Simulation summary

* Pd2CoCuO4 (P2/m): GGA-PBEsol (remark: doubtful) atomic volume 10.5 Å³/atom
* tungstenite (WS2) (P63/mmc), substitutional Mg on the W site (Mg_W), 1 in 8: PET-OMat-S+D3(BJ) (machine-learned potential) substitution energy E_sub 2.78 eV
* Sc4HfPd5 (P4/mmm), (101)-oriented surface, 12.8 Å film: vdW-DF (remark: doubtful: it includes the strain energy of another functional's geometry) surface energy per unit area 1.64 J/m^2
* Ni2CuTeS5 (Cm): HISS+SOC calculated E_gap 0.00 eV
* La3Pt2NiIn3 (P31m), neutral Pt vacancy (V_Pt), 27-atom cell: HSE density of states N(E) averaged over approximately EF ± 0.4 eV 0.569 states/eV per atom
* Ru2IrCo2 (R3m), substitutional Au on the Co site (Au_Co) (next to 6 Co and 6 Ru), 25% Au: GGA-PBEsol unit cell dimension a 2.657 Å, unit-cell edge length c 32.10 Å, average distance from the dopant site to its 12 nearest neighbors 2.760 Å, atomic volume change ΔΩ/Ω0 5.365 %
* kotulskite (PdTe) (P63/mmc), substitutional Ir on the Pd site (Ir_Pd), 1 in 16: HSE density of states N(E) averaged over approximately EF ± 0.4 eV 0.397 states/eV per atom
* MgNi4Al8 (C2/m), neutral Ni-on-Al antisite (Ni_Al) (14-fold site), 26-atom cell: DFT-LDA density of states N(E) averaged over approximately EF ± 0.4 eV 0.391 states/eV per atom
* Ti3TaRu3Co (P4mm): GGA-PBEsol unit cell dimension a 3.046 Å, unit-cell edge length c 12.19 Å
* HfV5 (P2/m): GGA-PBEsol density of states N(E) averaged over approximately EF ± 0.4 eV 1.588 states/eV per atom
* Ta6AlGe (Pm-3), neutral C interstitial (C_i), 32-atom cell: HSE density of states N(E) averaged over approximately EF ± 0.4 eV 0.731 states/eV per atom
* La2ZnCrO6 (R-3), neutral La vacancy (V_La), 40-atom cell: mBEEF net spin magnetic moment per cell 5 Bohr magnetons, highest spin magnetic moment among all atomic sites 1.918 Bohr magnetons
* H2MnAsO5 (C2/c), neutral Mn vacancy (V_Mn), 36-atom cell, from the pure elements: r²SCAN (remark: not the ground state; doubtful: it includes the strain energy of another functional's geometry) formation enthalpy 7.71 eV
* LaPtAl (Pnma): HSE calculated E_gap 0.00 eV
* Ta3Pd (Pm-3n), neutral Pd-on-Ta antisite, 32-atom cell, Pd-rich: r²SCAN formation enthalpy -0.24 eV
* Co2Ge3O8 (C2/m), substitutional Sn on the Ge site (Sn_Ge) (site 2 of 2), 1 in 6: r2SCAN+rVV10 net spin magnetic moment per cell 12 Bohr magnetons, highest spin magnetic moment among all atomic sites 2.595 Bohr magnetons